DFT results

When romarchite (SnO) is calculated with rVV10, the theoretical E_g (direct) is 2.023 eV. When it is measured, the smallest direct gap is 2.27 eV.
When Zr₃HfO₈ (space group Amm2, orthorhombic) (uniaxially strained by +0.5% along [100]) is calculated with DFT (r2SCAN), the theoretical E_g (direct) is 4.761 eV.
When an atomically thin sheet of WSeTe (under an in-plane biaxial strain of +1%) is calculated with MS2, the theoretical E_g (direct) is 1.388 eV.
When GaIn₃Se₄ (space group P3m1, trigonal) (uniaxially strained by -2% along [11̄00]) is calculated with PBE0@PBE, the theoretical E_g (direct) is 1.765 eV.